Computed values

formula  symmetry  case  theory  volume [Å³/atom]
ScTaSbP  P-6m2  P-6m2 order with 30% unlike pairs  MACE-MPA-0 (machine-learned potential)  19.7